Computed values

wurtzite zinc sulfide (P6₃mc, #186), [11̄00]–[112̄0] shear strain: +1.2% by HSE06 -> mean distance to the closest neighbouring atom 2.347 Å, min. Zn–1NN distance 2.347 Å, distance from Zn to its farthest first-shell neighbor 2.354 Å
intermetallic Mg₂ErMn₆Ni₃ (P1̄, #2) by PBE -> cell volume per atom 14.5 Å^3/atom
intermetallic FeMnPt₃Ni (P4mm, #99) by r2SCAN-L (remark: not the ground state) -> DOS within ~0.2 eV of EF 0.977 states/eV per atom, spin polarization near EF -38.27 %, highest spin moment of any atom 3.746 μB
Sr2LiAuP2 (Pmm2) by PET-MAD-S 1.6 (machine-learned potential) -> frequency of the lowest Γ-point optical mode (negative values denote imaginary frequencies) 41.43 cm-1
Fe5CoNi (R3m), +4.5% biaxial strain in the (10-10) plane, other dimensions held by MEAM (force field) -> elastic strain energy 51.99 meV/atom, mean in-plane stress σ∥ (positive = tensile) 14.15 GPa
Ti₄GeC₂P (P6̄m2, #187), under uniaxial strain of +0.5% in the [112̄0] direction by r2SCAN -> calculated bandgap energy 0.00 eV
ScAl2B6 (P6/mmm) by r2SCAN -> unit-cell edge length a 5.266 Å, c 3.354 Å, crystal density 3.377 g/cm^3, mean distance to the closest neighbouring atom 1.963 Å
NaFeClBr3 (P1), on the lattice of AgFeClBr3 by PBEsol -> mean distance to the closest neighbouring atom 2.325 Å, average distance from the Na site to its 4 nearest neighbors 2.757 Å
NbMnCoPt (Pmmm) by GAM (remark: doubtful) -> MAE (positive for easy axis) 0.133 meV/atom, Ku 1.617 MJ/m³, orbital magnetic moment of the most magnetic element 0.025 μB
zirconium titanium tin sulfide (ZrTi₂SnS₈) (C2/m, #12), [010]–[001] shear strain: +1.5% by r2SCAN -> DOS within ~0.4 eV of EF 0.124 states/eV per atom, elastic strain energy 0.309 meV/atom, shear stress 0.301 GPa
SrS (Pm-3m) by HSE06 -> calculated Eg^dir 2.850 eV, hole eff. mass (directional harmonic avg.) 0.429 mₑ; vs observed: SrS (NaCl type, Fm-3m): smallest direct gap = 4.83 eV (single crystal, 2 K, direct gap at X point)
yttrium manganese antimonide (YMnSb₂) (P4/nmm, #129) by PBEsol+DMFT -> calculated bandgap energy 0.00 eV